{"compound": "low-density a-InGaZnO4 (ρ = 5.24 g/cm³)", "system": "O atom (bonded to 2 In and 1 Ga at 1.84 to 2.19 Å), defect-free, quenched sample 8", "method": "r2SCAN", "remark": "such values missed their lab check; a learned potential made the glass", "C_Q (e²qQ/h) of ¹⁷O [MHz]": 4.48, "electric field gradient asymmetry parameter": 0.28}